compound, system, functional, remark, result
chlorine at a Σ3 (112)[1-10] symmetrical tilt grain boundary in face-centered cubic copper, "substitutional at Cu site, 1.6 solute atoms/nm²", r2SCAN + Landauer transport, this method missed its lab check on pure metals' clean boundaries; may not be converged, RA_doped − RA_clean 0.252 fΩ m²; area-specific resistance 0.357 fΩ m²; mean reflection coefficient for electrons 28.7 %; Landauer conductance per unit area 0.8035 ×10¹⁵ S/m²
chlorine at the symmetric [-111] tilt boundary Σ7 (321) of bcc molybdenum, "interstitial occupancy, solute areal density of 2.69×10¹⁴ cm⁻²", r2SCAN + Landauer transport, this method missed its lab check on pure metals' clean boundaries; may not be converged, RA_doped − RA_clean 0.354 fΩ m²; area-specific resistance 1.12 fΩ m²; mean reflection coefficient for electrons 57.1 %; Landauer conductance per unit area 0.5100 ×10¹⁵ S/m²
interstitial O at the Σ75 (3 -4 0)/(2 -11 10) 52.2° asymmetric grain boundary in CsCl-type NiAl, "site no. 73 of 141 in order of increasing energy from a machine-learning potential, 0.81 solutes per nm²", r2SCAN + Landauer transport, this method missed its lab check on pure metals' clean boundaries; it moved off that site as it relaxed; may depend on the cell's size; may not be converged, RA_doped − RA_clean 0.091 fΩ m²; area-specific resistance 0.813 fΩ m²; mean electron reflectivity seen from the (3 -4 0) grain 45.3 %; mean electron reflectivity seen from the (2 -11 10) grain 45.8 %; Landauer conductance per unit area 0.5607 ×10¹⁵ S/m²
fcc Rh Σ5 (210)[001] symmetric tilt grain boundary with Sc segregant, "substitutional at Rh site, 1.24 solute atoms/nm²", PBEsol + Landauer transport, the same calculation in r2SCAN missed its lab check on pure metals' clean boundaries; may not be converged, RA_doped − RA_clean 0.060 fΩ m²; area-specific resistance 0.377 fΩ m²; mean reflection coefficient for electrons 46.9 %; Landauer conductance per unit area 1.243 ×10¹⁵ S/m²